Calculated properties

Ba18Y11IrMo6O54 [P-1] by mBJ -> mBJ-calculated energy gap E_g 0.41 eV